Computed values

compound; case; method; remark; result
an O vacancy with added 2 H near the interface of Al2O3 on Al0.25Ga0.75N(0001); 0.8 Å into the amorphous Al2O3 from interface 1, the Ga face, (0001), of Al0.25Ga0.75N against Al2O3; HSE06; "one site in one model; a metastable level; the passivant doesn't stay bonded at the defect; this method missed its lab check"; "thermodynamic charge-state transition energy (+2/+1) from the valence band top of Al₀.₂₅Ga₀.₇₅N 3.55 eV; thermodynamic charge-state transition energy (+1/0) from the valence band top of Al₀.₂₅Ga₀.₇₅N 1.39 eV"
V_Ga near the interface of Si₃N₄ on polar Al₀.₂₅Ga₀.₇₅N surfaces; interface 1 (Si₃N₄ against metal-polar (0001) Al₀.₂₅Ga₀.₇₅N), 0.7 Å into Al₀.₂₅Ga₀.₇₅N, bonded to 4 N; HISS; "one site in one model; a metastable level in HSE06; the same calculation in HSE06 missed its lab check"; thermodynamic charge-state transition energy (0/-1) from the valence band top of Al₀.₂₅Ga₀.₇₅N 2.18 eV